Formula, Space group, Case, Functional, Remark, Result
amorphous indium-zinc oxide (5:1 In:Zn), -, "O atom (bonded to 3 In and 1 Zn; 3.03 Å from the defect) at an O vacancy (charge 0; the missing O was bonded to 1 In and 2 Zn; nearest metals Zn at 1.6 Å, Zn at 1.6 Å, In at 1.8 Å, In at 3.1 Å and In at 3.6 Å)", r²SCAN, not checked against measurements; a learned potential made the glass; with the core hole its sign may differ, "initial-state O 1s core-level binding energy shift relative to the O average in the defect-free film 0.12 eV; O 1s binding energy shift in the initial-state approximation, relative to the same atom without the defect 0.00 eV"
MoSi2, "I4/mmm, #139", "brittle cleavage along a (001) sheet of Mn solutes occupying Mo lattice sites, C11b structure, Mn sheet of 2.44 nm⁻² or 1 per 4 primitive surface cells, uncharged cell, fracture plane between atomic layers spaced 1.33 Å, Si outermost on each face", r²SCAN+rVV10 on r²SCAN geometries, not checked against measurements, "change in relaxed ideal work of fracture per Mn atom (energy at the new surface minus that in the bulk, negative if embrittling) -0.62 eV; relative change in relaxed cleavage energy compared with the pristine crystal -4.5 %; relaxed work of separation W_sep (both surfaces combined) 5.23 J m-2"
gaseous IrMe(CO)3, -, name: tricarbonyl(methyl)iridium, binary-encounter-Bethe (BEB) theory on G0W0 levels//ωB97X-D3(BJ), not checked against measurements, total electron-impact ionization cross section at 10 eV 0.394 Å²; total electron-impact ionization cross section at 12 eV 1.51 Å²; total electron-impact ionization cross section at 15 eV 3.30 Å²; total electron-impact ionization cross section at 20 eV 6.89 Å²; total electron-impact ionization cross section at 30 eV 12.7 Å²; total electron-impact ionization cross section at 50 eV 17.7 Å²
amorphous-phase Hf2Si2O5N2, -, "reaction Si-O + HCl → Si-Cl + H-O of one molecule with one Si-O bond, at one 1.6 Å bond picked for a low transition state and for a low product, with the attacked Si bonded to 3 O and 1 N, and the leaving O to 1 Si and 1 Hf at an angle of 137° to the bond, in the product", r²SCAN+rVV10, a learned potential made the glass; other bonds change too; the attacked bond doesn't fully break, Bader charge on the attacked Si atom 3.15 e; QTAIM charge of the leaving O atom -1.42 e; net atomic charge of the molecule's Cl from Bader analysis -0.73 e; Bader charge of the transferred hydrogen 0.66 e
"tetragonal P4mm BaTiO3 (001) grown on a SrO-terminated SrRuO3(001) bottom electrode and capped with a Pt(001) top electrode, in short circuit", -, "TiO2-ended film 17 cation planes thick, cubic perovskite SrRuO3 and fcc Pt in-plane matched to the film, abrupt single-domain, polarization pointing down", LDA on r²SCAN+rVV10 geometries, "not checked against measurements; sensitive to spin; a band edge is near the Fermi level in r2SCAN+rVV10, so carriers may spill into the film", "E⊥ in the film (normal to the film plane, negative if opposing P) -0.8 MV/cm"
gaseous MoO2(GeH2Cl)Cl, -, -, ωB97X-D3(BJ), -, total dipole moment 1.61 D
Gd-substituted wurtzite GaN (33.3% cation-site substitution), -, "Ga32Gd16N48 SQS (one configuration), (0001) film strained biaxially by -1%, homogeneous +P to -P or reverse switching through the layered hexagonal structure", LDA, not checked against measurements, "barrier height for polarization switching 387.6 meV per formula unit; energy offset of the reversed-polarization state from the starting state, without dopant migration 1.7 meV per formula unit"
TMS-silylated amorphous SiO2 with 2.1 O-SiMe3 and 2.1 OH per nm², -, "N atom (in C5H9N2, which has no bond to the surface; bonded to 3 C; one of 2 alike) of reacted 1,3-dimethylimidazol-2-ylidene (turned into C5H9N2 (with H from the slab, with no bond to the surface)), surface coverage 0.69 nm⁻²", r²SCAN on r²SCAN+rVV10 geometries, "one small patch, and a learned potential made the glass; the surface is metastable, as it has a lower form; other products may be lower", ground-state q_Bader(N) -1.35 e; q_Bader(N) with the core hole (hole charge included) -1.21 e; change in adsorbate Bader electron population from the ground state to the core-hole state (overestimates electron transfer) 0.11; spread of initial-state N 1s binding-energy shifts over like sites (maximum minus minimum) 0.08 eV
wurtzite AlN, -, "Zr_Al, spin-1/2 center with charge 0, near-Cs symmetry", PBEsol on HSE06 geometries, -, integrated spin density summed over all Al sites 0.22 electrons; integrated spin density summed over all N sites 0.25 electrons; integrated spin density summed over all Zr sites 0.53 electrons
amorphous In-Ga oxide (In:Ga = 1:1), -, "Ga atom (bonded to 4 O; 3.91 Å from the defect) at an O vacancy holding one H (charge -1; as H on metal; the missing O was bonded to 4 In; nearest metals In at 2.0 Å, In at 2.1 Å, In at 2.3 Å, In at 2.4 Å and In at 3.8 Å)", LAK on r²SCAN geometries, "such values missed their lab check; a learned potential made the glass; it may ionize in a larger cell; metals trap two of the electrons, and in HSE06 such forms are almost never as stable as charge +1", C_Q (e²qQ/h) of ⁷¹Ga -9.3 MHz
amorphous gallium-zinc oxide (1:2 Ga:Zn), -, "Zn atom (with a share of the trapped electrons; neighbours O at 2.01, 2.14 and 2.19 Å; nearest metal Zn at 2.46 Å; 1.97 Å from the defect) at an O vacancy (charge 0; the missing O was bonded to 4 Zn; nearest metals Zn at 1.7 Å, Zn at 1.8 Å, Zn at 2.0 Å, Zn at 3.1 Å and Zn at 3.3 Å)", r²SCAN, not checked against measurements; a learned potential made the glass; with the core hole its sign may differ, "initial-state Zn 1s core-level binding energy shift relative to the Zn average in the defect-free film 0.79 eV; Zn 1s binding energy shift in the initial-state approximation, relative to the same atom without the defect 0.17 eV"
bare Ta(110), -, "surface Ta atom (bonded to 10 Ta, and to C and O of the adsorbate; 0.1 Å above the adsorbate-free surface's top heavy atom; one of 3 alike) beside reacted CO2 (split into CO (on Ta) and O (on Ta)), coverage 0.81 per nm²", r²SCAN on r²SCAN+rVV10 geometries, other products may be lower, ground-state q_Bader(Ta) 0.32 e; q_Bader(Ta) with the core hole (hole charge included) -0.37 e; spread of initial-state Ta 4f7/2 binding-energy shifts over like sites (maximum minus minimum) 0.16 eV